DFT results

| formula | symmetry | system | functional | remark | result |
|---|---|---|---|---|---|
| ZrNbTi2O8 | C222 | +0.8% (010) biaxial strain | DFT-PBE | doubtful: the average over energy may be far from the value at the Fermi level itself, and can even change the other way | density of states within about 0.4 eV of the Fermi level 0.351 states/eV per atom |
| GeZrO3 | Amm2 | - | DFT-PBE | - | theoretical smallest direct gap 3.038 eV |
| KLi2F3 | Immm | external pressure of 4.5 GPa | PBE+D4 | - | volume 11.6 Å³/atom |
| C2Si3 | C2/m | - | TPSS | doubtful: it includes the strain energy of another functional's geometry | formation energy 0.26 eV/atom |
| Zr2N2O | I4/mmm | - | SevenNet-l3i5 (machine-learned potential) | - | shear modulus (Hill average) 31.87 GPa; Young's modulus (Hill average) 88.96 GPa; highest zone-centre vibration of the computed cell 771.5 cm⁻¹; Poisson's ratio (Hill average) 0.396; longitudinal speed of sound in a polycrystal 6.704 km/s; transverse speed of sound in a polycrystal 2.786 km/s |
| PdNi3Si4 | Pm | under uniaxial strain of +3.6% in the [001] direction | TPSS | - | density of states within about 0.2 eV of the Fermi level 0.325 states/eV per atom |
| zirconium monogermanide (ZrGe) | Fm-3m | - | SCAN | - | density of states within about 0.2 eV of the Fermi level 0.226 states/eV per atom; mean Fermi velocity 4.898 10⁵ m/s |
| cubic antiperovskite Na3OI | - | +2.4% (001) biaxial strain | GW (G0W0@PBE) | - | theoretical band gap 3.02 eV |
| CdFeO2 | P4/mmm | - | DFT-PBEsol | - | volume 11.6 Å³/atom |
| In3Al4P3As4 | R3m | at 1.5 GPa | PBE+D3(BJ) | - | electron effective mass 0.37 m_e |
| Zn4SSe2Te | Pm | - | DFT-PBEsol | - | hole mass (harmonic mean over directions) 0.266 m_e; shear modulus (Hill average) 27.81 GPa; Young's modulus (Hill average) 72.72 GPa |
| TiMoN | P3m1 | - | WC | - | density of states within about 0.2 eV of the Fermi level 0.404 states/eV per atom; mean Fermi velocity 4.897 10⁵ m/s |